First-principles data

SrPaUS6 [P-31c, trigonal]; r2SCAN+rVV10; theoretical min. direct gap: 1.16 eV; theoretical E_gap with SO coupling: 0.95 eV
CsCoRhCl6 [C2, monoclinic]; hybrid DFT (HSE06); theoretical min. direct gap: 3.57 eV
C10H18I2O4Sn [C2/c, monoclinic]; hybrid DFT (HSE06); theoretical min. direct gap: 4.73 eV; theoretical E_gap with SO coupling: 4.56 eV; theoretical direct gap E_g,dir with spin-orbit coupling included: 4.56 eV
C7H4OCl2 [P21]; hybrid DFT (HSE06); theoretical min. direct gap: 3.62 eV; theoretical E_gap with SO coupling: 3.58 eV
CsKCuSb [Cmcm, orthorhombic]; hybrid DFT (HSE06); theoretical min. direct gap: 1.33 eV; theoretical E_gap with SO coupling: 1.19 eV; theoretical direct gap E_g,dir with spin-orbit coupling included: 1.32 eV
C26H16N4O4 [P-1, triclinic]; hybrid DFT (HSE06); theoretical min. direct gap: 2.41 eV; theoretical E_gap with SO coupling: 2.41 eV
Zn(BF4)2 [C2/c, monoclinic]; hybrid DFT (HSE06); theoretical min. direct gap: 8.88 eV; theoretical E_gap with SO coupling: 8.87 eV
Cu2MgBr4 [I-42m, tetragonal]; hybrid DFT (HSE06); theoretical min. direct gap: 3.18 eV; theoretical E_gap with SO coupling: 3.17 eV
BiScBr6 [C2]; hybrid DFT (HSE06); theoretical min. direct gap: 4.21 eV; theoretical E_gap with SO coupling: 3.11 eV; theoretical direct gap E_g,dir with spin-orbit coupling included: 3.18 eV
NaSrTiF6 [P212121]; r2SCAN+U; theoretical min. direct gap: 2.14 eV
Sr2OBrCl [C2/m]; hybrid DFT (HSE06); theoretical min. direct gap: 4.90 eV; theoretical E_gap with SO coupling: 4.84 eV
Cu2In2O5 [P2/c]; DFT (r2SCAN); theoretical min. direct gap: 1.10 eV